Q: What does DFT (PBEsol) give for Ag5LaZn7 (C2)?
A: The lattice constant a is 10.62 Å, the lattice constant b is 8.968 Å and the lattice constant c is 5.434 Å.

Q: What does hybrid DFT (HSE06) give for a neutral gallium monovacancy (V_Ga) (6-fold site) in ordered Mg0.5Zn0.5Ga2O4 (R3m) (56-atom host supercell) (remark: doubtful)?
A: The calculated gap between filled and empty levels is 0.669 eV.